interstitial H near the interface of Si3N4 on the polar faces of GaN, 2.7 Å into the amorphous Si3N4 from interface 1, the Ga face, (0001), of GaN against Si3N4, bonded to 1 N at charge +2, bonded to 1 Si at charge -1 by HSE06 (remark: one site in one model; a metastable level; the H stays a proton, with its electrons on the stack's own atoms; its depth differs with its charge; this method missed its lab check; includes rebonding) → defect transition level above the valence band of GaN for charge -1 → 0, without lattice relaxation after the transition 0.63 eV, structural relaxation energy after vertical charging, q = -1 to q = 0 1.96 eV, configuration-coordinate difference ΔQ between the 0 and -1 charge states 8.0 amu^½ Å
α-quartz GeO2 (P3121), Al on Ge's site next to a vacancy of O, charge 0, spin 1/2, about C1 symmetry, nucleus: Al with 4 O at 1.69 to 1.97 Å, part of the defect, 4.35 Å from the atom with the most spin by HSE06 → ²⁷Al quadrupolar coupling constant 17.4 MHz, asymmetry of the EFG tensor 0.15, net spin within the atom's Voronoi cell 0.001 electrons
germanium, Cr(Ge) defect, at the measured lattice, charge -1, spin 3/2, about C3v symmetry, nucleus: Cr with 4 Ge at 2.45 to 2.46 Å, part of the defect and with the most spin by DD-PBE0 on HSE06 geometries (remark: may be spin-contaminated; sensitive to the k-mesh) → net spin within the atom's Voronoi cell 3.413 electrons
gas-phase reaction MoCl5 + Si(OH)(NH2)3 → Mo(OSi(NH2)3)Cl4 + HCl, second reactant: a molecular model of a silanol on nitride; surface modeled: silicon nitride by PBE0-D3(BJ)//ωB97X-D3(BJ) (remark: not checked against measurements; the new group bends back onto the metal, which a surface may not allow) → Δ_rH(298 K) -86.9 kJ/mol
monoclinic zirconium(IV) oxide (P21/c), Cl(O)–N(O) center, charge -1, spin 1/2, on the O site with 4 Zr at a mean 2.21 Å and the O site with 3 Zr at a mean 2.09 Å, about C1 symmetry, nucleus: Zr with 6 O at 2.10 to 2.28 Å and 1 Cl at 2.42 Å, with the most spin by HSE06 (remark: hardly checked against measurements for such a metal; the orbital term is left out, and may be large; the isotropic part lacks core polarization) → axial hyperfine parameter b of ⁹¹Zr (defined by A∥ = a + 2b) -10.3 MHz
amorphous indium-zinc oxide (1:5 In:Zn), In atom (bonded to 6 O at 2.08 to 2.52 Å), defect-free, melt-quenched sample 5 by r2SCAN with semicore states (remark: such values missed their lab check, which had only other elements; a learned potential made the glass) → C_Q(¹¹⁵In) -198 MHz
carborundum (F-43m), In on Si's site at the Si core of the Lomer edge dislocation, Burgers vector 1/2⟨110⟩, line along ⟨110⟩, glide plane (001), core structure: 5/7 ring, one defect per 12.3 Å of line by r2SCAN (remark: this method missed its lab check in Si; the crystal between the cell's cores is strongly sheared) → segregation energy to the dislocation for charge state -1, sign chosen so that positive means attraction 1.75 eV, segregation energy to the dislocation for charge state 0, sign chosen so that positive means attraction 1.99 eV
hafnium metal (P63/mmc), lanthanum diffusion via vacancies, substituting for Hf, as a complex with a vacant Hf site by RPBE on r2SCAN geometries (remark: not checked against measurements) → migration barrier in all three dimensions 1.14 eV, E_saddle,max (solute hops) − E_min (solute–vacancy pair) 0.08 eV, vacancy–solute binding energy, positive for attraction 0.50 eV